Computed values

formula	symmetry	system	functional	remark	result	experiment
Bi2 K4 O5	P-1, No. 2	-	r2SCAN	-	mass per unit volume 4.79 g/cc; formation energy with respect to competing phases 3 meV/atom; cohesive energy per atom 3.52 eV atom⁻¹	-
BaCaFeN2	C2/m	-	HSE06	-	theoretical smallest direct band-gap energy E<sub>g</sub>,dir 1.73 eV	-
SrNi4Cu8	I4/mmm	-	linear response in r2SCAN	-	electron-phonon interaction constant λ 0.15	-
Ag1 As1 In2 Te2	I-4m2, No. 119	-	r2SCAN	-	phonon mean free path at 50% cumulative lattice thermal conductivity at 300 K (BTE, r2SCAN) 40.7 nm; four-phonon scattering fraction for heat-carrying modes at 300 K from the Boltzmann transport equation with r2SCAN 25.0 %; κ<sub>L</sub>(isotopically pure)/κ<sub>L</sub>(natural) − 1 (r2SCAN, 300 K) 0.37 %	-
Ge1 Mn1 Ni6	P4/mmm, No. 123	-	r2SCAN	-	intermediate principal plasma energy normalized to the largest 0.99; solar-weighted absorptance of a planar surface 36 %; luminous transmittance in daylight (10 nm film) 17.5 %; plasmonic figure of merit −ε′/ε″ at 555 nm 0.46; reflectance at 555 nm 66 %; reflectance difference between polarizations at 555 nm 0 points	-
S1 Sc2	R-3m, No. 166	-	r2SCAN	-	net transport spin polarization along the majority-spin direction 0.00 %; smallest principal plasma frequency 2.85 eV; plasma frequency maximized over polarization directions 2.94 eV; electron mean free path–resistivity product λρ_0 19.6 10⁻¹⁶ Ω m²; minimum ρλ over the transport axes 18.2 10⁻¹⁶ Ω m²; highest ρλ among the transport axes 23.1 10⁻¹⁶ Ω m²	-
Bi1 O2 Sc2	I4/mmm, No. 139	-	r2SCAN	-	V/N 17.1 A^3/atom	-
CaCdGe2As4	I-4	-	r2SCAN	-	mass per unit volume 4.69 g/cc; formation energy with respect to competing phases 123 meV/atom; cohesive energy per atom 3.12 eV atom⁻¹	-
Ag2 Ga1 In1 Se4	I-4, No. 82	(101) facet	r2SCAN	-	semilocal ionization energy 5.64 eV; electron affinity E<sub>ea</sub> calculated with a semilocal XC functional 5.02 eV	-
Ge1 Mg2 O4	R-3, No. 148	-	HSE06	-	theoretical smallest direct band-gap energy E<sub>g</sub>,dir 5.29 eV; theoretical band gap in the presence of spin-orbit coupling 5.27 eV; mass per unit volume 3.29 g/cc; formation energy with respect to competing phases 24 meV/atom	Ge1 Mg2 O4 (olivine, Pnma): density 4.029 g/cm³ (single crystal, 298 K); Ge1 Mg2 O4 (spinel, Fd-3m): optical gap 5.1 eV (film, spectroscopic ellipsometry)
Lu1 O2 Sc1	R-3m, No. 166	-	r2SCAN	-	E<sub>form</sub> -3.14 eV atom⁻¹	-
C1 Nb1 V2	Cmmm, No. 65	-	r2SCAN	-	theoretical energy gap 0.00 eV	-
In1 Pr1 Ra2 Te5	Cmc2<sub>1</sub>, No. 36	-	r2SCAN+rVV10	-	minimum directional electron effective mass 0.15 m0; electron effective mass in the heaviest direction 0.85 m0; DOS effective mass of electrons m<sub>de</sub> 0.28 m0; vertical energy gap from the conduction band edge to the next band up 0.62 eV; smallest splitting between the lowest and next conduction bands near the conduction band minimum 0.47 eV; energy of the lowest opposite-spin conduction state above the conduction band minimum 0.00 eV	-
Li2 S2 Zn1	P3m1, No. 156	-	r2SCAN+rVV10	without LO-TO splitting	highest phonon wavenumber at q = 0 (without LO–TO splitting) 462 1/cm	-
LaYO2(O2)	Cm	-	AMSET without the carriers' screening of phonons (r2SCAN's bands fitted to HSE06's, with spin-orbit coupling)	-	fraction of electron scattering due to polar phonons in the pure crystal at 900 K 99 %; ratio of the maximum n-type power factor along the best axis to the worst-axis power factor at the same carrier concentration (AMSET, 900 K) 4.3; AMSET-calculated best-axis power factor (PF) at 900 K, maximized over electron concentration 5.4 μW/(cm K²); electrical conductivity at an electron concentration of 10¹⁹ cm⁻³ and 900 K (AMSET) 2 S/cm; AMSET-calculated mobility at 900 K for an electron concentration of 10¹⁹ cm⁻³ 1 cm²/Vs	-
Be1 Cd1 Ge2 P4	I-4, No. 82	-	r2SCANh	-	clamped-ion dielectric permittivity ε(∞) 9.67; wavenumber of the lowest optical phonon at the Γ point 98 1/cm; highest Γ-point phonon frequency including LO–TO splitting 535 1/cm	-
In1 K1 Te2	I-42d, No. 122	-	r2SCAN+rVV10	-	E<sub>form</sub> -0.81 eV atom⁻¹	-
Mg4 Se1 Te3	P-4m2, No. 115	-	r2SCAN	-	modulus of rigidity (G) 14 GPa; elastic modulus 39 GPa	-
As6 Ca5 In2	Pbam, No. 55	-	r2SCAN+rVV10	-	E<sub>form</sub> -1.12 eV atom⁻¹	-
chalcopyrite CuBSe<sub>2</sub>	I-42d, No. 122	-	Boltzmann equation in r2SCAN	-	coherence fraction κ<sub>C</sub>/(κ<sub>P</sub> + κ<sub>C</sub>) at 300 K from r2SCAN BTE calculations 2.64 %; κ<sub>ph</sub> anisotropy ratio (max/min, 300 K, r2SCAN-BTE) 1.15; worst-direction phonon thermal conductivity k<sub>ph</sub> at 300 K (Boltzmann transport, r2SCAN) 6.92 W/(m K); mean relative spectral width of the phonon modes at 300 K from Boltzmann transport theory at the r²SCAN level 1.38 %; average κ<sub>L</sub> at 300 K (BTE, r2SCAN) 7.27 W/(m K)	-
Ag2GeTeS2	Cmc21	-	HSE06+D3	-	magnetic moment 0.00 μB/atom	-
Ti5Co6In	P-3m1	-	r2SCAN	-	V/N 13.6 A^3/atom	-
Li2 O25 Ti12	P1, No. 1	-	HSE06	-	mass per unit volume 3.40 g/cc; formation energy with respect to competing phases 25 meV/atom	-
Mg1 S1 Se1 Zn1	P3m1, No. 156	(11-20) facet	r2SCAN	-	ionization energy 6.18 eV	-